## Al-V co-doped m-HfO2 (P21/c), 3.12 cat% Al and 3.12 cat% V, fully relaxed, single Hf30AlVO64 SQS
r2SCAN+rVV10 results
mean Bader charge of Al: 2.60 e
mean Bader charge of Hf: 2.72 e
mean Bader charge of V: 2.36 e
mean Bader charge of O: -1.35 e

## one sodium atom on free-standing monolayer 1H-MoSe2 with one molybdenum vacancy, at the relaxed adatom position
r2SCAN+rVV10 results
Bader charge of Na: 0.89 e
Hirshfeld moment of Na: 0.00 μB
net spin moment: 1 μB
shortest Na-Se distance: 2.80 Å

## single Ag atom on freestanding monolayer 1H-WSe2 with an O_Se substitutional defect in the upper face, landing site for approach from below
r2SCAN+rVV10 results
remark: this method missed its lab check
height above the sheet's mid-plane: -3.84 Å

## reaction Ir(cyclo[CH2CHCHCHCHCH])(MeCp)* → Ir(MeCp)* + cyclo[CH2CHCHCHCHCH]* on Ir(111)
r2SCAN+rVV10//rev-vdW-DF2 results
remark: the same calculation in rev-vdW-DF2 missed its lab check; the barrier may be far too high, as the path may not begin at the reactant's lowest pose
activation barrier from the adsorbed reactant: 0.73 eV